DFT results

Formula  System  Method  Remark  Result
surface-hydroxylated m-HfO2(-111) (2.3 OH_t and 2.3 OH_br per nm²)  surface O atom (bonded to H and Hf, and to Ga of the adsorbate; 0.1 Å above the adsorbate-free surface's top heavy atom) beside the adsorbed product of the step O-H* + GaEt3 → O-GaEt2* + C2H6, adsorbed at a surface density of 0.76 × 10¹⁴ per cm²  PBEsol ΔSCF on r2SCAN+rVV10 geometries  its lab check passed, but had no case like this; the product may have lower forms  E_B(O 1s) (adsorbate-free surface E_vac = 0, calibrated to one experimental line) 536.77 eV; E_B(O 1s) − E_B(substrate O 1s) 1.42 eV
hydroxylated α-Al2O3(0001) (5.1 terminal OH/nm², 5.1 bridging OH/nm²)  surface O atom (bonded to 3 Al; 2.4 Å below the adsorbate-free surface's top heavy atom) beside reacted HNMe2 (turned into C2H8N (with H from the slab, with no bond to the surface)), adsorbed at a surface density of 0.73 × 10¹⁴ per cm²  PBEsol ΔSCF on r2SCAN+rVV10 geometries  other products may be lower  E_B(O 1s) (adsorbate-free surface E_vac = 0, calibrated to one experimental line) 536.04 eV; E_B(O 1s) − E_B(substrate O 1s) -0.47 eV
(101) surface of α-cristobalite SiO2 with a single-silanol density of 4.9 nm⁻²  surface O atom (bonded to Si, and to V of the adsorbate; 0.1 Å above the adsorbate-free surface's top heavy atom) beside the adsorbed product of the step O-H* + VOCl3 → O-VCl3(OH)*, adsorbed at a surface density of 0.61 × 10¹⁴ per cm²  PBEsol ΔSCF on r2SCAN+rVV10 geometries  its lab check passed, but had no case like this; the product may have lower forms  E_B(O 1s) (adsorbate-free surface E_vac = 0, calibrated to one experimental line) 537.58 eV; E_B(O 1s) − E_B(substrate O 1s) -0.36 eV
bare (-111) surface of monoclinic ZrO2  surface O atom (bonded to 2 Zr, and to C of the adsorbate; 0.1 Å above the adsorbate-free surface's top heavy atom) beside intact adsorbed hexafluorobutadiene, adsorbed at a surface density of 0.75 × 10¹⁴ per cm²  HSE06 ΔSCF on r2SCAN+rVV10 geometries  its lab check passed, but had no case like this; at best metastable, as a reacted form is lower  E_B(O 1s) (adsorbate-free surface E_vac = 0, calibrated to one experimental line) 537.15 eV; E_B(O 1s) − E_B(substrate O 1s) 1.98 eV
clean anatase TiO2(101)  surface O atom (bonded to 3 Ti, and to Cl of the adsorbate; 0.5 Å below the adsorbate-free surface's top heavy atom) beside intact adsorbed ClF3, adsorbed at a surface density of 0.86 × 10¹⁴ per cm²  PBEsol ΔSCF on r2SCAN+rVV10 geometries  its lab check passed, but had no case like this; at best metastable, as a reacted form is lower  E_B(O 1s) (adsorbate-free surface E_vac = 0, calibrated to one experimental line) 536.57 eV; E_B(O 1s) − E_B(substrate O 1s) 0.90 eV
hydroxylated hexagonal La2O3(0001) (10.0 OH/nm²)  surface O atom (bonded to H and 2 La, and to Al of the adsorbate; donating an H bond to O; 0.1 Å above the adsorbate-free surface's top heavy atom) beside the adsorbed product of the step O-AlMe2* + H2O → O-AlMe(OH)* + CH4 (earlier: AlMe3 monomer binds at O-H and loses Me as CH4), adsorbed at a surface density of 0.83 × 10¹⁴ per cm²  r2SCAN ΔSCF on r2SCAN+rVV10 geometries  its lab check passed, but had no case like this; one of several forms of this termination; the surface is metastable, as it has a lower form; the product may have lower forms; a little less sure, as it converged slowly  E_B(O 1s) (adsorbate-free surface E_vac = 0, calibrated to one experimental line) 535.28 eV